DFT results

Formula & Symmetry & System & Functional & Volume per atom [A^3/atom] \\
\hline
monoclinic ZnHgCdTe$_{3}$ & No. 8 & 57% unlike-species pairs, Cm ordering & PET-OMat-S (machine-learned potential) & 34.1 \\